DFT results

Q: What does RPBE ΔSCF on r²SCAN+rVV10 geometries give for a surface Ti atom (bonded to 5 N, and to O of the adsorbate; 0.1 Å below the adsorbate-free surface's top heavy atom) beside intact adsorbed H2O2 on clean TiN(100) slab (adsorbed at an areal density of 0.86/nm²) (remark: its lab check passed, but had no case like this; its calibration, in a metal, may not carry over; at best metastable, as a reacted form is lower)?
A: The BE(Ti 2p3/2) relative to the Fermi edge with single-line experimental calibration is 454.83 eV.

Q: What does PBEsol ΔSCF on r²SCAN+rVV10 geometries give for a surface Ti atom (bonded to 8 Si, and to C of the adsorbate; 0.1 Å above the adsorbate-free surface's top heavy atom) beside intact adsorbed HfCp(NMe2)3 on clean C54 TiSi2(001) surface (adsorbed at an areal density of 0.64/nm²) (remark: its lab check passed, but had no case like this; the thin slab distorts; the surface is metastable, as it has a lower form; partly dissociated, with a bond stretched by over 18%; its calibration, in a metal, may not carry over)?
A: The BE(Ti 2p3/2) relative to the Fermi edge with single-line experimental calibration is 453.93 eV.